Calculated properties

4H-silicon carbide, Cr interstitial migration, path: the lowest for long-range travel within one plane, charge +1 by r²SCAN (remark: a change of spin could lower the barrier; the supercell may bias an open shell's anisotropy; a doubtful electronic state; it may have changed its form; not checked against measurements) => E$_{m}$ under [100] uniaxial stress at +1% strain (most favourable orientation) 3.234 eV